HSE06 ΔSCF on r2SCAN+rVV10 geometries run on clean Cu2O(111) slab, S atom (bonded to H and C, and to Cu of the surface) of intact adsorbed EtSH, adsorbed at an areal density of 0.81/nm² (remark: not checked against measurements; another termination may be more stable; the surface is metastable, as it has a lower form; less sure, as electrons probably drifted into a level that the hole pulls down) finished: S 2p3/2 binding energy shift vs. S bound to H and C in gaseous EtSH = 0.34 eV
r2SCAN ΔSCF on r2SCAN+rVV10 geometries run on Cl-terminated Si(100)-(2×1) (one Cl per dimer atom), S atom (in F2S, which has no bond to the surface; bonded to 2 F) of reacted SF4 (split into F2S (with no bond to the surface) and 2 × F (on Si)), adsorbed at an areal density of 0.85/nm² (remark: not checked against measurements; other products may be lower; less sure, as electrons probably drifted into a level that the hole pulls down) finished: shift in S 2p3/2 core ionisation energy relative to sulfur attached to 4 F in SF4 gas = -5.83 eV, core-hole screening part of the S 2p3/2 CLS relative to S coordinated to 4 F in an isolated SF4 molecule = -1.95 eV
RPBE ΔSCF on r2SCAN+rVV10 geometries run on uncovered (110) face of tantalum, S atom (bonded to H and C, and to 2 Ta of the surface) of intact adsorbed EtSH, adsorbed at an areal density of 0.81/nm² (remark: not checked against measurements; at best metastable, as a reacted form is lower) finished: core-level S 2p3/2 binding-energy shift (relative to S bonded to H and C in gaseous EtSH, after adding the adsorbate-free surface's work function) = -0.72 eV
PBEsol ΔSCF on r2SCAN+rVV10 geometries run on silanol-terminated SiO2 (α-cristobalite, (101) face) with 4.9 single ≡Si–OH sites per nm², S atom (in C8H19MoN2S; bonded to H and Mo; accepting an H bond from O) of the adsorbed product of the step O-Mo(NtBu)2(NMe2)* + H2S → O-Mo(NtBu)2(SH)* + HNMe2 (earlier: Mo(NtBu)2(NMe2)2 binds at O-H and loses NMe2 as HNMe2), adsorbed at an areal density of 0.61/nm² (remark: not checked against measurements; the product may have lower forms) finished: shift in S 2p3/2 core ionisation energy relative to sulfur attached to 2 H in H2S gas = -2.03 eV